According to PBEsol ΔSCF on r²SCAN+rVV10 geometries, an In atom (in C2H6In; bonded to 2 C, and to 2 P of the surface) of the adsorbed product of the step InMe3 → InMe2* + Me* on bare InP(110) (coverage 0.68 per nm²) (remark: not checked against measurements; the product may have lower forms) has an In 3d5/2 CLS w.r.t. In bound to 3 C in gaseous Me3In of -1.23 eV.